A surface Mo atom (bonded to 10 Mo, and to Cl and Ti of the adsorbate; 0.1 Å above the adsorbate-free surface's top heavy atom; one of 3 alike) beside the adsorbed product of the step TiCl3* → TiCl2* + Cl* (earlier: TiCl4 dissociates at its bond to Cl) on bare Mo(110) (coverage 0.89 per nm²) was studied in r2SCAN on r2SCAN+rVV10 geometries (remark: the product may have lower forms), where its Bader charge of Mo (ground state) equals 0.14 e, its Bader charge of Mo (with the core hole, counting its charge) equals -0.31 e and its range of the initial-state Mo 3d5/2 shifts over the like atoms (highest less lowest) equals 0.15 eV. Ni on Ga's site in wurtzite GaN (P63mc) (neutral, 3 unpaired electrons, 1e20 defects/cm³) was studied in r2SCAN + T-matrix and Boltzmann transport (remark: this method missed its lab check; leaves out scattering by the defect's spin or reorientation), where its mean phonon-defect scattering rate from the force-constant change alone (1 THz) equals 0.0046 ns⁻¹, its mean phonon-defect scattering rate from the force-constant change alone (1.5 THz) equals 0.025 ns⁻¹, its mean phonon-defect scattering rate from the force-constant change alone (2 THz) equals 0.085 ns⁻¹, its mean phonon-defect scattering rate from the force-constant change alone (3 THz) equals 0.51 ns⁻¹, its mean phonon-defect scattering rate from the force-constant change alone (4 THz) equals 2.8 ns⁻¹ and its mean phonon-defect scattering rate from the force-constant change alone (6 THz) equals 12 ns⁻¹. Within PBEsol on rescaled r2SCAN geometries, a free-standing 0.64 nm thick (110) film of IrAl (Pm-3m) (3 atomic layers, with 7.9 F atoms/nm² adsorbed in an ordered layer on the top face) (remark: this method missed its lab check on elements' work functions) is found to have a work function (mean of the top and bottom faces) of 5.64 eV. the first transition state in the aqueous cleavage of the Si-N bond of Si(NH2)2F-NH2 (a cluster model of silicon nitride) by water (3 further explicit waters, in pure water, associative path; at this point: Si-O forms) was studied in ωB97M-V/SMD//B3LYP-D4, where its Si-N Wiberg bond order (bond to the leaving group) equals 0.75, its intrinsic atomic orbital charge on the central Si equals 1.83 e, its intrinsic atomic orbital charge on the leaving N equals -1.01 e and its Si-O Wiberg bond order (forming bond) equals 0.18.